Task: estimate the AM05 result for ZrVN₂ (P4/mmm) (remark: doubtful: it includes the strain energy of another functional's geometry).
Answer: energy of mixing from ZrN and VN in the Fm-3m structure 181.9 meV/atom